DFT results

BaZnTiSe4 (space group P4/nbm) by PBEsol → energy of formation -1.24 eV per atom
NbIr2Cu (space group P4/mmm) by RPA@r2SCAN → energy of formation -0.36 eV per atom
ordered In2S1.5Se0.5Te (space group #160) by HSE06+D3(BJ) → energy of formation -0.56 eV per atom
K2Mg3GeP4 (space group C222) by PBEsol → energy of formation -0.50 eV per atom
Cu5W (space group #12) by r2SCAN → energy of formation 0.38 eV per atom
YNiZnSi2 (space group I-4m2) by r2SCAN → energy of formation -0.69 eV per atom
In5N4 (space group #166) by LDA (remark: doubtful: it includes the strain energy of another functional's geometry) → energy of formation 0.02 eV per atom
ordered Mg0.5Zn0.5SiSb0.5P1.5 (space group #1) by r2SCAN → energy of formation -0.31 eV per atom
Pt2Si2Zn (space group #12) by MACE-MPA-0 (machine-learned potential) → energy of formation -0.50 eV per atom
CN2Ti6Zr3 (space group #12) by LAK (remark: doubtful: it includes the strain energy of another functional's geometry) → energy of formation -0.85 eV per atom
BaCaSn (space group #129) by r2SCAN → energy of formation -0.81 eV per atom
CmCo2 (space group #227) by r2SCAN (remark: not the ground state) → energy of formation -0.03 eV per atom
MoPtS6Sn (space group #8) by HSE06 (remark: doubtful: it includes the strain energy of another functional's geometry) → energy of formation -0.38 eV per atom
ordered Hg0.8Cd0.2S0.6Se0.4 (space group #107) by SevenNet-0 (machine-learned potential) → energy of formation -0.08 eV per atom
AgCdPtZn (space group #99) by r2SCAN → energy of formation -0.18 eV per atom
S4SrZn3 (space group #123) by PBEsol → energy of formation -0.80 eV per atom
SeTi (space group #62) by TPSS (remark: doubtful: it includes the strain energy of another functional's geometry) → energy of formation -1.20 eV per atom [lab value: SeTi (phase not stated): formation enthalpy -222 kJ/mol, or -1.15 eV/atom (298.15 K, provisional value, uncertainty 42 kJ/mol, phase homogeneity range uncertain, calorimetry)]
K3NaS4O10 (space group Pm) by MACE-MPA-0+D3(BJ) (machine-learned potential) → energy of formation -1.81 eV per atom
CLa5 (space group #166) by r2SCAN+SOC (remark: doubtful: it includes the strain energy of another functional's geometry) → energy of formation -0.11 eV per atom
GeRh2 (space group #189) by r2SCAN → energy of formation -0.37 eV per atom
Sc3InAl2N6 (space group P-3m1) by vdW-DF2 → energy of formation -1.26 eV per atom
ordered Cd0.75Hg0.25Se0.625Te0.375 (space group #156) by r2SCAN → energy of formation -0.56 eV per atom
Ba4Cu (space group #221) by WC → energy of formation 0.04 eV per atom
BaHKO (space group #129) by SevenNet-l3i5 (machine-learned potential) → energy of formation -1.12 eV per atom
CdPPd5 (space group #123) by PBEsol → energy of formation -0.49 eV per atom
Ca2LaO6Ru (space group #2) by LDA (remark: not the ground state; doubtful: it includes the strain energy of another functional's geometry) → energy of formation -2.71 eV per atom
OS2Sc2 (space group #36) by HSE06+D3(BJ) → energy of formation -2.78 eV per atom
CuNi4Y (space group #216) by RPA@r2SCAN → energy of formation -0.28 eV per atom
CuGaZr (space group #187) by r2SCAN → energy of formation -0.52 eV per atom
IrRu2Ti3 (space group #123) by PET-OMAD-S (machine-learned potential) → energy of formation -0.78 eV per atom
BeSn2Te4Zn (space group #12) by r2SCAN → energy of formation -0.12 eV per atom
CoNbSn half-Heusler by r2SCAN → energy of formation -0.32 eV per atom